First-principles data

ωB97M-V//ωB97X-D3(BJ) gives gaseous Ir(C2H4) (name: (ethylene)iridium) a contribution of iridium 5d atomic orbitals to the molecular orbital that loses an electron on vertical ionization of 60 %, a contribution of iridium 6s atomic orbitals to the molecular orbital that loses an electron on vertical ionization of 33 %, a contribution of carbon 2p atomic orbitals to the molecular orbital that loses an electron on vertical ionization of 6 % and an rms radius of the hole orbital for vertical ionization of 1.4 Å.